First-principles data

* hexagonal gallium nitride, point defect As_Ga, lowest-energy configuration for each charge state: hybrid DFT (HSE06) (remark: not checked against measurements) transition level above the valence band top at a hydrostatic volume change of -1.5% (+2/0) 2.784 eV, transition level above the valence band top at a hydrostatic volume change of +1.5% (+2/0) 2.679 eV, transition level above the valence band top at -2% biaxial strain in the (001) plane (+2/0) 2.645 eV, transition level above the valence band top at +2% biaxial strain in the (001) plane (+2/0) 2.662 eV, transition level above the valence band top at -1% strain under uniaxial stress along [100] (+2/0) 2.680 eV, transition level above the valence band top at +1% strain under uniaxial stress along [100] (+2/0) 2.707 eV